the rubidium lithium iron fluoride Rb₂LiFeF₆ [Fm-3m, no. 225] was studied in r2SCAN+U, where its ratio of bulk to shear moduli (K/G) equals 2.21, its longitudinal speed of sound equals 4.37 km s⁻¹, its shear wave velocity equals 2.32 km s⁻¹, its Debye velocity equals 2.59 km s⁻¹, its Debye temperature θD equals 322 K and its minimum phonon thermal conductivity equals 0.87 W m⁻¹ K⁻¹.
Within HSE, the lutetium yttrium oxide Lu₁₁Y₅O₂₄ [P1, no. 1] is found to have a computed band gap Eg of 5.4 eV.